formula & symmetry & system & method & CH$_{3}$ adsorption energy (HSE06+D4) [eV] \\
\hline
monoclinic Na$_{2}$MnO$_{2}$ & C2/c & (100) slab & the study of adsorption in HSE06+D4 (starting from r2SCAN's structures) & 0.83 \\